Calculated properties

[r²SCAN] Rb2InNpCl6 (P21/c), 237Np Mössbauer spectrum: isomer shift against NpAl2 (Np) = 29 mm/s
[r2SCAN+rVV10] rhombohedral Np3Tl4LiTe8 (R-3m, No. 166), 237Np Mössbauer effect: isomer shift against NpAl2 (Np) = 13 mm/s
[r²SCAN] cubic Np3SrRb4O12 (Im-3m, No. 229), 237Np Mössbauer effect: isomer shift against NpAl2 (Np) = -58 mm/s
[r²SCAN] monoclinic NpRb2O2Br4 (C2/m, No. 12), 237Np Mössbauer effect: isomer shift against NpAl2 (Np) = -41 mm/s
[r²SCAN] orthorhombic Al4Au3Np2Si2 (Cmmm, No. 65), 237Np Mössbauer effect: isomer shift against NpAl2 (Np) = 20 mm/s
[r²SCAN] monoclinic Np2CeCa3N6 (C2/m, No. 12), 237Np Mössbauer effect: isomer shift against NpAl2 (Np) = -12 mm/s
[r²SCAN] Rb2TlNpO6 (I4/mmm), 237Np Mössbauer spectrum: isomer shift against NpAl2 (Np) = -77 mm/s, quadrupole coupling (Np) = -61.27 mm/s, field gradient Vzz (Np) = -31.3 ×10²¹ V/m², field gradient's asymmetry (Np) = 0.00
[r²SCAN] NaBa3NpO6 (R-3c), 237Np Mössbauer spectrum: isomer shift against NpAl2 (Np) = -38 mm/s
[r2SCAN+rVV10] Cs2Dy2NpS6 (C2/m), 237Np Mössbauer spectrum: isomer shift against NpAl2 (Np) = -4 mm/s
[r2SCAN+rVV10] rhombohedral Np3InRb3S8 (R-3m, No. 166), 237Np Mössbauer effect: isomer shift against NpAl2 (Np) = 12 mm/s
[r²SCAN] Na2NpVO6 (C2/m), 237Np Mössbauer spectrum: isomer shift against NpAl2 (Np) = -61 mm/s
[r2SCAN+rVV10] Na3LiNp3Se8 (R-3m), 237Np Mössbauer spectrum: isomer shift against NpAl2 (Np) = 0.00 mm/s
[r²SCAN] monoclinic NpCeNa2N4 (P2/m, No. 10), 237Np Mössbauer effect: isomer shift against NpAl2 (Np) = -45 mm/s
[r²SCAN] monoclinic PuNpLi2S4 (P2/m, No. 10), 237Np Mössbauer effect: isomer shift against NpAl2 (Np) = 20 mm/s
[r2SCAN+rVV10] K4La3NpTe8 (R-3m), 237Np Mössbauer spectrum: isomer shift against NpAl2 (Np) = 25 mm/s
[r2SCAN+rVV10] rhombohedral SnNp3K3S8 (R-3m, No. 166), 237Np Mössbauer effect: isomer shift against NpAl2 (Np) = 14 mm/s
[r2SCAN+rVV10] Rb3Sr2NpS6 (C2/m), 237Np Mössbauer spectrum: isomer shift against NpAl2 (Np) = -19 mm/s
[r²SCAN] tetragonal NpBaNa2F8 (I-4m2, No. 119), 237Np Mössbauer effect: isomer shift against NpAl2 (Np) = -4 mm/s
[r²SCAN] Na2NpPuCl8 (P2/m), 237Np Mössbauer spectrum: isomer shift against NpAl2 (Np) = 30 mm/s
[r²SCAN] monoclinic NpPb2RbBr8 (P2/m, No. 10), 237Np Mössbauer effect: isomer shift against NpAl2 (Np) = 30 mm/s
[r²SCAN] orthorhombic NpCuKS3 (Cmcm, No. 63), 237Np Mössbauer effect: isomer shift against NpAl2 (Np) = 1 mm/s
[r2SCAN+rVV10] monoclinic NpNiRbS3 (P2_1/m, No. 11), 237Np Mössbauer effect: isomer shift against NpAl2 (Np) = 5 mm/s
[r²SCAN] tetragonal NpKF8 (P4/nmm, No. 129), 237Np Mössbauer effect: isomer shift against NpAl2 (Np) = -79 mm/s, quadrupole coupling (Np) = 127.57 mm/s, field gradient Vzz (Np) = 65.2 ×10²¹ V/m², field gradient's asymmetry (Np) = 0.00
[r2SCAN+rVV10] monoclinic NpAcCs2Se4 (P2/m, No. 10), 237Np Mössbauer effect: isomer shift against NpAl2 (Np) = 25 mm/s